formula; space group; system; theory; remark; result
polar orthorhombic (Pca21) ZrO2 with Ba on 6.25% of the cation sites and compensating vacancies on 3.12% of the O sites; -; (111) film at 0% biaxial strain, one quasi-random Zr30Ba2O62 cell, lowest unconstrained path found for polarization reversal in 32 formula units; r2SCAN; not checked against measurements; ΔE_sw (switching barrier) 27.6 meV per formula unit
Cr_1 on Au(111); -; -; r2SCAN+rVV10; -; "distance to the closest Au atom at the energetically most favorable site 2.65 Å; adsorption height at the most stable site, measured from the clean surface's topmost atom 1.99 Å; Bader charge at the preferred adsorption site 0.76 e; magnitude of the Hirshfeld atomic spin population N↑ − N↓ of the adatom at the minimum-energy site 4.53 μ_B; hcp-hollow energy minus fcc-hollow energy 0.021 eV"
isolated HfO2(011) slab of 5 cation layers cleaved from the bulk polar orthorhombic Pmn21 phase; -; indexed on a 3.4 × 5.1 × 3.8 Å cell, at -1.5% biaxial strain, bare, faces named by its polarization as cut; PBEsol on r2SCAN+rVV10 geometries; not checked against measurements; energy of the corresponding bulk at the same strain with respect to unstrained monoclinic (P21/c) bulk 132.4 meV per cation
the reaction Co(iPr-amd)2* → Co(CH3CH(CH3)NC(CH2)NCH(CH3)CH3)(iPr-amd)* + H* on Co/Si-terminated CoSi2(110); -; iPr-amd: N,N'-diisopropylacetamidinate; harmonic transition-state theory on RPBE//rev-vdW-DF2; "may be bound too weakly, as this method favours another spin; the barrier may be far too high, as the path may not begin at the reactant's lowest pose; the reactant is unbound in this method, so this means little"; "200 °C forward rate constant, log10(k/s⁻¹) 4.5; 300 °C forward rate constant, log10(k/s⁻¹) 5.8; 400 °C forward rate constant, log10(k/s⁻¹) 6.7"
non-polar orthorhombic (Pbcn) Hf0.5Zr0.5O2 with Se on 6.25% of the anion sites; -; stress-free, one quasi-random Hf16Zr16O60Se4 cell; PBEsol; not checked against measurements; energy difference from the polar Pca2_1 phase, E − E(Pca2_1) 11.4 meV per formula unit
wurtzite AlN; P63mc; Li on Al's site, charge +1, spin 3/2, about C3v symmetry; r2SCAN on HSE06 geometries; -; "total spin population on the Al atoms 0.00 electrons; total spin population on the Li atoms 0.12 electrons; total spin population on the N atoms 2.89 electrons"
As2Se3; C2/m; interstitial Li; DD-RSH-CAM; "the carriers may be the host's own; a lower state may be missing; a further charge may be stable; this method missed its lab check"; only stable charge state q 1 e
wurtzite GaN; P63mc, #186; iron–boron defect pair (Fe_Ga–B_Ga), charge +1, spin 3, about C1 symmetry, nucleus: Ga with 4 N at 1.95 to 1.96 Å, 3.23 Å from the atom with the most spin; DD-PBE0 on HSE06 geometries; "a state with opposed spins is lower; not HSE06's ground state"; "⁶⁹Ga nuclear quadrupole coupling eQV_zz/h -2.73 MHz; site spin magnetisation (Voronoi-cell integration) 0.011 electrons"
a-InGaZnO (In:Ga:Zn = 3:1:1); -; In atom (bonded to 6 O at 2.13 to 2.27 Å), defect-free, quenched sample 5; r2SCAN; "such values missed their lab check, which had only other elements; a learned potential made the glass"; "¹¹⁵In NMR quadrupolar coupling parameter C_Q -121 MHz; quadrupolar asymmetry 0.69"
nitrided SiO2 film on the polar 4H-SiC surfaces; -; "Si atom (bonded to 1 H at 1.74 Å and 4 C at 1.90 to 1.98 Å; bonded to the added H; 3.2 Å into the 4H-SiC from the interface at the Si face (0001) of 4H-SiC) at interstitial H (charge -1; 2.5 Å into the 4H-SiC from the interface at the Si face (0001) of 4H-SiC) in a stack"; PBEsol ΔSCF on HSE06 geometries; "atoms' shifts narrowly missed their lab check; one small model of the interface; the frozen core made Si's shifts 12% too large in test molecules"; "Si 2p core-level shift (CLS) referenced to the same atom in the defect-free cell -0.55 eV; Si 2p initial-state shift referenced to the same atom without the defect -0.49 eV; Si 2p chemical shift due to final-state effects, relative to the same atom in the defect-free system -0.06 eV"
SiHCl3 adsorbed on Ru/Si-terminated CsCl-type RuSi(110) precovered with 16.5 Ru per nm²; -; 0.97 nm² cell; rev-vdW-DF2; "this method missed its lab check on clean surfaces; the program warned about an electronic state; an adsorbed state may be short-lived; it may split as it lands"; adsorption energy E_ads (negative = bound) -0.73 eV
amorphous In-Zn oxide (In:Zn = 5:1); -; In atom (bonded to 6 O at 2.04 to 2.41 Å), defect-free, quenched sample 7; r2SCAN; "such values missed their lab check, which had only other elements; a learned potential made the glass"; "¹¹⁵In NMR quadrupolar coupling parameter C_Q -290 MHz; quadrupolar asymmetry 0.37"
wurtzite OZn; P63mc, #186; sulfur–sodium defect pair (S_O–Na_Zn), charge 0, spin 1/2, about C3v symmetry, nucleus: Zn with 4 O at 1.98 Å, 3.15 Å from the atom with the most spin; PBEsol on HSE06 geometries; "this charge is never the stable one; not a gapped ground state in this method; the isotropic part lacks core polarization"; "⁶⁷Zn Fermi contact parameter a -4.40 MHz; Zn-67 anisotropic HFCC A_dip (A∥ = A_iso + 2A_dip) -0.02 MHz"
CH3CCHNCH3 on the Al/Cu-terminated (101) facet of the θ phase of CuAl2; -; -; RPBE//rev-vdW-DF2; "the same calculation in rev-vdW-DF2 missed its lab check; the surface itself rearranges"; formation energy relative to CH4(g), NH3(g) and H2(g) 5.04 eV
HfSiO4; I41/amd; La on Hf's site next to a vacancy of O, in its lowest form at each charge; r2SCAN; not checked against measurements; "defect relaxation volume in charge state -1 at E_F = E_VBM 12.5 Å^3; charge-state -1 relaxation volume, Fermi level pinned to the conduction band edge 8.6 Å^3; gradient of formation energy against tensile biaxial strain, (001) plane, charge -1, p-type limit (E_F at VBM) -233 meV/%; strain derivative of the defect formation energy for uniaxial stress along [100] (tensile strain positive), charge state -1, E_F at the VBM, minimum over defect orientations -142 meV/%; maximum strain derivative of the defect formation energy over orientations, uniaxial tension along [100], charge state -1, Fermi level at the VBM -79 meV/%"
amorphous InGaZnO4 with a surface OH density of 6.9 nm⁻²; -; "band of the bend of OH bonded to Ga and Hf (the lower in wavenumber of 2 such; one mode per cell) at the reacting site after the step O-HfCl3* + H2O → O-HfCl2(OH)* + HCl (earlier: HfCl4 binds at O-H and loses Cl as HCl), 1.2 nm² cell"; r2SCAN+rVV10; "not checked against measurements; one small patch, and a learned potential made the glass; other bonds also changed, which the equation doesn't show; the product may have lower forms"; infrared band strength per cell for out-of-plane polarisation 0.5 km/mol